compound, symmetry, system, functional, remark, result
ZrO2, P4_2/nmc, "tetragonal structure, uniaxial tension along [100], other stresses relaxed", PBEsol, past the first instability in r2SCAN, true tensile stress (at 17.5% tensile strain) 22.2 GPa; true tensile stress (at 20% tensile strain) 22.4 GPa; true tensile stress (at 22.5% tensile strain) 23.8 GPa; true tensile stress (at 25% tensile strain) 25.1 GPa; true tensile stress (at 27.5% tensile strain) 26.1 GPa; true tensile stress (at 30% tensile strain) 26.8 GPa
TaAl3, I4/mmm, "D022, uniaxial [100] tension under a fixed hydrostatic pressure of 8 GPa, all other stress components relaxed, stress and strain taken as increments from the hydrostatic state", RPBE, -, true tensile stress (at 1% tensile strain) 2.29 GPa; true tensile stress (at 2.5% tensile strain) 5.63 GPa; true tensile stress (at 5% tensile strain) 11.0 GPa; true tensile stress (at 7.5% tensile strain) 15.8 GPa; true tensile stress (at 10% tensile strain) 19.6 GPa; true tensile stress (at 12.5% tensile strain) 22.4 GPa
Pd, Fm-3m, "under uniaxial tension along [100], all other stress components relaxed", r²SCAN, "a lower, probably false magnetic state was set aside; past the first instability in r2SCAN", true tensile stress (at 7.5% tensile strain) 5.59 GPa; true tensile stress (at 10% tensile strain) 8.23 GPa; true tensile stress (at 12.5% tensile strain) 11.2 GPa; true tensile stress (at 15% tensile strain) 14.1 GPa; true tensile stress (at 17.5% tensile strain) 16.7 GPa; true tensile stress (at 20% tensile strain) 18.9 GPa
MgAl2O4, Fd-3m, "spinel structure, uniaxial tension along [111], other stresses relaxed", r²SCAN, -, true tensile stress (at 15% tensile strain) 44.3 GPa; true tensile stress (at 17.5% tensile strain) 46.2 GPa; true tensile stress (at 20% tensile strain) 45.7 GPa; true tensile stress (at 22.5% tensile strain) 45.5 GPa; true tensile stress (at 25% tensile strain) 44.6 GPa